monoclinic La₄GaSb(100) surface [C2/c, No. 15], slab thickness = 12.3 Å by PBEsol → electron work function 2.72 eV
rhombohedral BaZnAl₂(112̄0) surface [R3̄m, No. 166], slab thickness = 8.6 Å by PBEsol → electron work function 3.48 eV
orthorhombic Hf₂TiNi₂(001) surface [Immm, No. 71], slab thickness = 8.4 Å by r2SCAN → electron work function 3.26 eV
monoclinic Ba₂CaNbO₆(010) surface [C2/m, No. 12], slab thickness = 8.9 Å by LDA (remark: doubtful) → electron work function 5.49 eV
Mg2LaPd [Cmcm], (001) surface, 12.4 Å film by MVS → electron work function 3.29 eV
tetragonal MnRh₅In₄(101) surface [P4/mmm, No. 123], slab thickness = 9.3 Å by PBEsol → electron work function 3.98 eV
tetragonal Ta₈Sn(100) surface [I4/mmm, No. 139], slab thickness = 14.7 Å by r2SCAN+SOC → electron work function 4.06 eV
NbPd, (101)-oriented slab, film thickness ~9 Å, {111}-oriented with respect to the parent cubic axes, Ta in place of the outermost Nb by r2SCAN → electron work function 4.82 eV